Within HSE06 hybrid DFT, cubic CsMgF3 (space group Pm-3m) is found to have a computed band gap of 9.01 eV.